Q: What does the Wannier-Mott model (on r2SCAN's masses and permittivity) give for C6H2O2N4Se9S2 in C2 (remark: by the Wannier-Mott model)?
A: The calculated exciton binding energy E_b accounted for in the optical band gap is 0.23 eV.